hybrid DFT (HSE06) predicts that Ag1 Ca2 Pd3 Sb4 (P-4m2) has a density of states within about 0.4 eV of the Fermi energy of 0.329 states/eV per atom.

DFT-LDA gives a neutral N interstitial in PdAl5 (I4/mcm) (48-atom cell) a density of states within about 0.4 eV of the Fermi energy of 0.265 states/eV per atom.

DFT (PBEsol) gives the v_Cu× defect in Al6 Cu1 Pt1 (Pmmm) (32 atoms per supercell) a density of states within about 0.4 eV of the Fermi energy of 0.390 states/eV per atom.

DFT-LDA gives the Li_Ni defect in D019 Ni3Sn (1/18 substitution) a density of states within about 0.4 eV of the Fermi energy of 0.748 states/eV per atom.

GFN1-xTB (tight binding) gives Sn substituting for Si (site 3 of 8) in Si8CGe7 (Pm) (1 in 16) a density of states within about 0.4 eV of the Fermi energy of 0.135 states/eV per atom.

rev-vdW-DF2+SOC gives B1 Pt4 U1 (P6/mmm) a density of states within about 0.4 eV of the Fermi energy of 1.162 states/eV per atom, a largest local magnetic moment (spin contribution) of 1.677 μB and a maximum on-site orbital magnetic moment (absolute value) of 2.260 μB.

DFT (r2SCAN) gives Y substituting for Ca in CaSc2Pt3 (P4/mmm) (1 in 4) a density of states within about 0.4 eV of the Fermi energy of 0.495 states/eV per atom.

vdW-DF-C09 gives a neutral Al vacancy (site 4 of 9) in Pt5NiAl9 (P3m1) (45-atom cell) (remark: doubtful) a density of states within about 0.4 eV of the Fermi energy of 0.247 states/eV per atom.

DFT (PBEsol) gives Sn substituting for Si (site 2 of 2) in Ca2AgSi3 (Fmmm) (1 in 12) a density of states within about 0.4 eV of the Fermi energy of 0.256 states/eV per atom.

r²SCAN+SOC gives C7 Ta5 V2 (R-3m) a density of states within about 0.4 eV of the Fermi energy of 0.368 states/eV per atom.

rVV10 predicts that the As_S defect (next to 3 W) in S2 Se2 Ta1 W1 (R3m) (As doping level: 25%) has a density of states within about 0.4 eV of the Fermi energy of 0.577 states/eV per atom.

DFT (r2SCAN) gives Mn2Cr6Co (Immm) (remark: doubtful) a density of states within about 0.4 eV of the Fermi energy of 0.750 states/eV per atom, a spin polarization around the Fermi energy of -34.08 % and a largest local magnetic moment (spin contribution) of 3.547 μB.

HISS predicts that the Sn_Al defect (next to 4 Rh and 4 Ru) in Al4 Rh1 Ru3 (P4/mmm) (1/16 substitution) (remark: doubtful) has a density of states within about 0.4 eV of the Fermi energy of 0.350 states/eV per atom.

BLYP predicts that Co3 La7 Y1 (P3) has a density of states within about 0.4 eV of the Fermi energy of 1.200 states/eV per atom.

hybrid DFT (HSE06) predicts that Ir substituting for Rh in Mg2RhCoSb2 (C2/c) (1 in 4) has a density of states within about 0.4 eV of the Fermi energy of 0.273 states/eV per atom, a spin polarization around the Fermi energy of -1.45 %, a total magnetic moment per cell of 5.744 μB and a largest local magnetic moment (spin contribution) of 1.839 μB.

TM gives the Ru_Ta defect in tantalum disulfide (R-3m) (Ru doping level: 25%) a density of states within about 0.4 eV of the Fermi energy of 0.531 states/eV per atom, a spin polarization around the Fermi energy of -11.32 %, a total magnetic moment per cell of 1.756 μB and a largest local magnetic moment (spin contribution) of 1.200 μB.

PBEsol+SOC predicts that the Gd_Mo defect (12-fold site) in B2 Mo3 (P4/mbm) (1/18 substitution) has a density of states within about 0.4 eV of the Fermi energy of 0.547 states/eV per atom, a total magnetic moment per cell of 6.908 μB, a largest local magnetic moment (spin contribution) of 6.712 μB and a maximum on-site orbital magnetic moment (absolute value) of 0.013 μB.

DFT (PBEsol) predicts that the S_Sb defect (site 2 of 2) in As1 La4 P1 Sb2 (P2/m) (1/8 substitution) has a density of states within about 0.4 eV of the Fermi energy of 0.200 states/eV per atom.

hybrid DFT (HSE06) gives the La_Mg× defect (next to 2 Cu, 5 La, 4 Mg and 1 Pt) in Cu1 La2 Mg4 Pt1 (Amm2) (32 atoms per supercell) a density of states within about 0.4 eV of the Fermi energy of 0.528 states/eV per atom.

hybrid DFT (HSE06) predicts that the Au_Pt× defect in Ag1 Au4 Pt1 (Cmmm) (36 atoms per supercell) has a density of states within about 0.4 eV of the Fermi energy of 0.227 states/eV per atom.

DFT-LDA predicts that Ag9 Au2 Pt16 (C2/m) (far configuration) has a density of states within about 0.4 eV of the Fermi energy of 0.950 states/eV per atom.

DFT-LDA gives the P_C defect in C1 Se1 Ta2 Te1 (P3m1) (1/7 substitution) a density of states within about 0.4 eV of the Fermi energy of 0.259 states/eV per atom.

optB86b-vdW predicts that Al4 Ir5 Mo1 (P4/mmm) (remark: doubtful) has a density of states within about 0.4 eV of the Fermi energy of 0.297 states/eV per atom.

DFT (r2SCAN) predicts that the Bi_Sn defect in Pd1 Sn2 Zr6 (P31m) (1/6 substitution) has a density of states within about 0.4 eV of the Fermi energy of 0.883 states/eV per atom.

mBEEF predicts that NbCo3Ni3Al (Amm2) has a density of states within about 0.4 eV of the Fermi energy of 0.628 states/eV per atom, a spin polarization around the Fermi energy of -34.65 % and a largest local magnetic moment (spin contribution) of 1.390 μB.

DFT (PBEsol) predicts that a neutral Co-on-Zn antisite in Co3Zn (P4/mmm) (32-atom cell) has a density of states within about 0.4 eV of the Fermi energy of 1.089 states/eV per atom, a spin polarization around the Fermi energy of -60.05 %, a total magnetic moment per cell of 37.25 μB and a largest local magnetic moment (spin contribution) of 1.675 μB.

r²SCAN-L gives HfTi6Sn4 (R-3m) a density of states within about 0.4 eV of the Fermi energy of 1.036 states/eV per atom.

DFT (r2SCAN) gives In1 La2 Pt4 Si3 (P-4m2) a density of states within about 0.4 eV of the Fermi energy of 0.488 states/eV per atom.

DFT (r2SCAN) gives the Se_Cl defect (site 1 of 3) in ordered RuCl2.5Br0.5 (Amm2) (1/20 substitution) a density of states within about 0.4 eV of the Fermi energy of 0.669 states/eV per atom.

DFT (r2SCAN) gives Al2 Co3 Cu8 Pt1 (Pm) a density of states within about 0.4 eV of the Fermi energy of 0.491 states/eV per atom, a spin polarization around the Fermi energy of -39.05 % and a largest local magnetic moment (spin contribution) of 1.957 μB.

optB88-vdW predicts that Hf5 Mo1 N6 (P-6m2) has a density of states within about 0.4 eV of the Fermi energy of 0.396 states/eV per atom.

DFT (PBEsol) predicts that the Co_Te× defect in Co1 La6 Te2 (P31m) (27 atoms per supercell) has a density of states within about 0.4 eV of the Fermi energy of 1.191 states/eV per atom.